Within Boltzmann equation in r2SCAN, YIr2O6 [P-31m] (remark: without scattering by spins) is found to have a κ_L anisotropy (max/min) at room temperature from the r²SCAN phonon BTE of 1.59, a smallest principal value of the lattice thermal conductivity tensor at room temperature from the Boltzmann transport equation with r²SCAN of 7.09 W/m·K and a direction-averaged lattice contribution to the thermal conductivity at room temperature from Boltzmann transport theory at the r2SCAN level of 9.89 W/m·K.
LiBa4CuO4(CO3)2 [I-42m] was studied in AMSET (on r2SCAN's bands), where its μ_n (photodiode) equals 2.6 cm²/(V s) and its μ_p in the photodiode equals 1.9 cm²/(V s).
Within r2SCAN, from the Fermi surface, Al2Ni4Ti3 [P-3m1, no. 164] is found to have a mean plasma energy ħω_p of 2.29 eV.
Within anisotropic Eliashberg theory in r2SCAN, NbTi3C4 [Cmmm, no. 65] is found to have an anisotropic Eliashberg T_c (r2SCAN, with any spin-orbit correction) of 0.9 K.